formula, symmetry, case, functional, remark, result
AlCu2Ag, Pm, "uniaxially strained by +2.4% along [010], zero transverse strain", r2SCAN meta-GGA, -, mean NN distance 2.598 Å; shortest bond length from Cu to its first coordination sphere 2.547 Å; maximum first-shell bond length around copper 2.846 Å
Ti3Te4, R-3m, in the Sn3Te4 lattice, rev-vdW-DF2, -, mean NN distance 2.867 Å; Ti-site bond length averaged over the 6 nearest neighbours 2.908 Å
AgPt6Sc, P4/mmm, "biaxially strained by +1.6% in the (001) plane, cell otherwise fixed", r2SCAN meta-GGA, -, mean NN distance 2.829 Å; shortest bond length from Sc to its first coordination sphere 2.822 Å; maximum first-shell bond length around scandium 2.848 Å
GaNiY2, P4/mmm, in the Sc2NiGa lattice, r2SCAN meta-GGA, -, mean NN distance 2.789 Å; Y-site bond length averaged over the 14 nearest neighbours 3.004 Å
BaSrCrSnO6, F-43m, "+3% biaxial strain in the (001) plane, other dimensions held", r2SCAN meta-GGA, -, mean NN distance 2.160 Å; shortest bond length from Sn to its first coordination sphere 2.080 Å; maximum first-shell bond length around tin 2.099 Å
MgSrSb, I4/mmm, in the CaMgSb lattice, DFT (PBEsol), -, mean NN distance 3.066 Å; Sr-site bond length averaged over the 9 nearest neighbours 3.341 Å
La4PtO8, Cmmm, on the lattice of La4NiO8, r2SCAN meta-GGA, -, mean NN distance 2.140 Å; Pt-site bond length averaged over the 6 nearest neighbours 1.997 Å
Ni2Ge, P-62m, "biaxially strained by +2% in the (0001) plane, cell otherwise fixed", r2SCAN meta-GGA, -, mean NN distance 2.403 Å; shortest bond length from Ge to its first coordination sphere 2.362 Å; maximum first-shell bond length around germanium 2.535 Å
AlAg8, C2/m, -, DFT (PBEsol), doubtful, mean NN distance 2.812 Å; lattice parameter along the a axis 9.431 Å; b lattice parameter 8.546 Å; Ag-site bond length averaged over the 12 nearest neighbours 2.860 Å
SrGeSe2, Pmc21, on the lattice of SrSnSe2, r2SCAN meta-GGA, -, mean NN distance 2.726 Å; Ge-site bond length averaged over the 6 nearest neighbours 3.144 Å
In3YLa2S6, C2/m, "biaxially strained by +2.25% in the (010) plane, cell otherwise fixed", HSE06 hybrid DFT, -, mean NN distance 2.921 Å; shortest bond length from S to its first coordination sphere 2.772 Å; maximum first-shell bond length around sulfur 3.427 Å
PdOsSc2, P4/mmm, in the Sc2OsNi lattice, r2SCAN meta-GGA, -, mean NN distance 2.737 Å; Pd-site bond length averaged over the 14 nearest neighbours 2.955 Å